Simulation summary

crystal & space group & case & method & remark & result \\
\hline
baddeleyite-type HfO$_2$ & - & Ru on the Hf site, total magnetization (μB): 0 for q = -2, 1 for q = -3 & DD-r2SCAN & a lower electronic state was found; one charge is never the lowest (negative U); one vibration describes it poorly; such values missed their lab check & Huang–Rhys factor for lattice relaxation after the charge-state change -3 → -2, evaluated in charge state -2 96; effective vibrational quantum ħΩ at charge -2 along the generalized coordinate Q between charge states -2 and -3 27 meV; effective vibrational quantum ħΩ at charge -3 along the generalized coordinate Q between charge states -2 and -3 21 meV \\
alpha-quartz SiO$_2$ & P3$_2$21 & Pt on the Si site, total magnetization (μB): 2 for q = 0, 1 for q = -1 & r2SCAN meta-GGA & one vibration describes it poorly; such values missed their lab check & Huang–Rhys factor for lattice relaxation after the charge-state change -1 → 0, evaluated in charge state 0 39; effective vibrational quantum ħΩ at charge 0 along the generalized coordinate Q between charge states 0 and -1 17 meV; Huang–Rhys factor for lattice relaxation after the charge-state change 0 → -1, evaluated in charge state -1 34; effective vibrational quantum ħΩ at charge -1 along the generalized coordinate Q between charge states 0 and -1 21 meV; PL FWHM (0 K, electron capture, initial charge 0) 0.50 eV; emission FWHM at 0 K for hole capture in charge state -1 0.51 eV \\